Simulation summary

At the hybrid DFT (HSE06) level, MnSbS₂ (space group P2/c) shows a calculated Eg of 0.0 eV.
At the hybrid DFT (HSE06) level, CaB₅O₇F₃ (space group Cmc2₁) shows a calculated Eg of 8.8 eV.
According to hybrid DFT (HSE06), HfZrSnC (space group P6̄m2) has a calculated Eg of 0.0 eV.
According to hybrid DFT (HSE06), Ba₄Bi₃ScO₁₂ (space group Im3̄m) has a calculated Eg of 0.0 eV.
According to hybrid DFT (HSE06), C₁₃H₁₂N₂O₄S₂ (space group P1̄) has a calculated Eg of 2.9 eV.
According to hybrid DFT (HSE06), Tl₂DyGaI₆ (space group R3) (remark: 4f levels left out) has a calculated Eg of 3.2 eV.
At the DFT (r2SCAN) level, YNi₂In₄ (space group Pnma) shows a calculated Eg of 0.0 eV.
At the hybrid DFT (HSE06) level, zinc chromite (space group Fd3̄m) shows a calculated Eg of 4.6 eV.
At the hybrid DFT (HSE06) level, ScPuSe2 (space group R-3m) shows a calculated Eg of 0.0 eV.
At the hybrid DFT (HSE06) level, La₂TmInO₆ (space group P2₁/c) (remark: 4f levels left out) shows a calculated Eg of 5.7 eV.
At the hybrid DFT (HSE06) level, AgBi₃Se₅ (space group C2/m) shows a calculated Eg of 0.8 eV.
According to hybrid DFT (HSE06), NbMnFeSi (space group F-43m) has a calculated Eg of 1.0 eV.
According to hybrid DFT (HSE06), ScAuGe (space group P6₃mc) has a calculated Eg of 0.0 eV.
At the hybrid DFT (HSE06) level, MgCu4As2 (space group P42/mnm) shows a calculated Eg of 0.0 eV.
According to hybrid DFT (HSE06), HoErCBr2 (space group P3m1) (remark: 4f levels left out) has a calculated Eg of 1.5 eV.
According to hybrid DFT (HSE06), LiMnVO₄ (space group Cmcm) has a calculated Eg of 3.5 eV.
At the hybrid DFT (HSE06) level, TlNiNpS₃ (space group P2₁/m) shows a calculated Eg of 0.0 eV.
At the DFT (r2SCAN) level, Ca6MgGa2 (space group Immm) shows a calculated Eg of 0.0 eV.
At the DFT (r2SCAN) level, Tm₈Rh₅C₁₂ (space group C2/m) (remark: 4f levels left out) shows a calculated Eg of 0.0 eV.
According to r2SCAN+rVV10, RbK₃Zn₄Br₁₂ (space group R32) has a calculated Eg of 4.2 eV.
At the DFT (r2SCAN) level, Ca2MnAlS5 (space group Cmc21) shows a calculated Eg of 0.1 eV.
According to hybrid DFT (HSE06), BaLu2CoO5 (space group Pnma) has a calculated Eg of 3.9 eV.
At the DFT (r2SCAN) level, Ta2NbAu2 (space group I4/mmm) shows a calculated Eg of 0.0 eV.
At the hybrid DFT (HSE06) level, NaCu₂AmF₈ (space group I422) shows a calculated Eg of 3.2 eV.